Computed values

| Compound | Symmetry | Case | Method | Remark | Result | experiment |
|---|---|---|---|---|---|---|
| HfVAsP | Imm2 | on the lattice of TaVAsP | vdW-DF-cx | - | density of states within about 0.2 eV of the Fermi level 0.817 states/eV per atom; mean Fermi velocity 2.066 10⁵ m/s; largest spin moment on one atom 0.000 μB | - |
| CSi7 | R3m | - | DFT-PBE | - | density of states within about 0.2 eV of the Fermi level 0.070 states/eV per atom | - |
| Hf2CB | R-3m | - | DFT-PBEsol | - | density of states within about 0.2 eV of the Fermi level 0.382 states/eV per atom; mean Fermi velocity 5.991 10⁵ m/s | - |
| Cu3Hg3P4 | P-43m | - | TPSS | - | density of states within about 0.2 eV of the Fermi level 0.636 states/eV per atom | - |
| Si4C | C2/m | at 6 GPa | GFN1-xTB (tight binding) | - | density of states within about 0.2 eV of the Fermi level 0.218 states/eV per atom | - |
| MnFePt3Ni3 | Pmm2 | - | DFT-PBEsol | - | density of states within about 0.2 eV of the Fermi level 0.722 states/eV per atom; spin polarisation near the Fermi level -21.92 %; largest spin moment on one atom 3.502 μB | - |
| WGeSi | I4mm | - | DFT-PBEsol | - | density of states within about 0.2 eV of the Fermi level 0.177 states/eV per atom; mean Fermi velocity 4.765 10⁵ m/s | - |
| Mn3C | Cmcm | pressure: 6 GPa | r²SCAN+rVV10 | doubtful | density of states within about 0.2 eV of the Fermi level 1.033 states/eV per atom | - |
| WC-type NbN | - | -4.5% biaxial strain parallel to (0001) | LAK | - | density of states within about 0.2 eV of the Fermi level 0.051 states/eV per atom; energy relative to the unstrained cell 115.5 meV/atom; mean in-plane stress, positive in tension -39.36 GPa | - |
| TaRu3 | Pm-3m | +0.5% uniaxial strain along [110] | LDA (VWN) | - | density of states within about 0.2 eV of the Fermi level 1.132 states/eV per atom; mean Fermi velocity 4.772 10⁵ m/s | - |
| Te | C2/m | - | DFT-r2SCAN | doubtful: the k-mesh, or the interpolation on it, may be too coarse | density of states within about 0.2 eV of the Fermi level 0.150 states/eV per atom | - |
| cubic perovskite SrCoO3 | Pm-3m | -1% biaxial strain in the (001) plane | DFT-PBEsol | - | density of states within about 0.2 eV of the Fermi level 0.662 states/eV per atom; spin polarisation near the Fermi level -74.66 %; largest spin moment on one atom 1.762 μB; energy relative to the unstrained cell 1.902 meV/atom; mean in-plane stress, positive in tension -2.592 GPa | unstrained SrCoO3 (cubic perovskite, Pm-3m): ordered moment 2.1 μB (polycrystal, for Co, electrochemical synthesis) |
| WVSeTe3 | P3m1 | - | optB88-vdW | - | density of states within about 0.2 eV of the Fermi level 0.255 states/eV per atom; spin polarisation near the Fermi level -47.32 %; largest spin moment on one atom 0.978 μB | - |
| SnGe6Si | R3m | +1% biaxial strain parallel to (11-20) | GFN1-xTB (tight binding) | - | density of states within about 0.2 eV of the Fermi level 0.050 states/eV per atom; energy relative to the unstrained cell 1.799 meV/atom; mean in-plane stress, positive in tension 1.137 GPa | - |
| SrPbH4 | P-6m2 | - | WC | doubtful | density of states within about 0.2 eV of the Fermi level 0.049 states/eV per atom | - |
| AgCd2FeTe4 | Cm | - | DFT-r2SCAN | - | density of states within about 0.2 eV of the Fermi level 0.343 states/eV per atom; spin polarisation near the Fermi level -7.27 %; largest spin moment on one atom 3.544 μB | - |
| PtPdGeSi | P2_1/m | +1% biaxial strain parallel to (100) | TPSS | - | density of states within about 0.2 eV of the Fermi level 0.283 states/eV per atom; energy relative to the unstrained cell 2.210 meV/atom; mean in-plane stress, positive in tension 2.272 GPa | - |
| Hf2TiC3 | I4/mmm | - | optB86b-vdW | - | density of states within about 0.2 eV of the Fermi level 0.139 states/eV per atom | - |
| TaAl3 | I4/mmm | lattice fixed to that of HfAl3 | r²SCAN+rVV10 | - | density of states within about 0.2 eV of the Fermi level 0.159 states/eV per atom; mean Fermi velocity 3.525 10⁵ m/s | - |
| Heusler Ni2ZnGe | - | pressure: 3 GPa | rev-vdW-DF2 | - | density of states within about 0.2 eV of the Fermi level 0.484 states/eV per atom; mean Fermi velocity 6.277 10⁵ m/s | - |
| VNbO4 | Cmmm | - | DFT-PBEsol | - | density of states within about 0.2 eV of the Fermi level 0.565 states/eV per atom; spin polarisation near the Fermi level 82.54 %; largest spin moment on one atom 1.482 μB; energy relative to the Pc structure 17.35 meV/atom | - |
| HfWTi2Si4 | Pm | +1% biaxial strain parallel to (010) | DFT-PBE | - | density of states within about 0.2 eV of the Fermi level 0.531 states/eV per atom; energy relative to the unstrained cell 2.189 meV/atom; mean in-plane stress, positive in tension 2.368 GPa | - |
| GeTaCSn | Pmm2 | - | PW91 | - | density of states within about 0.2 eV of the Fermi level 0.570 states/eV per atom; mean Fermi velocity 4.599 10⁵ m/s | - |
| MoH | P4_2/mmc | lattice fixed to that of TiH | DFT (LDA) | - | density of states within about 0.2 eV of the Fermi level 0.665 states/eV per atom; mean Fermi velocity 4.404 10⁵ m/s | - |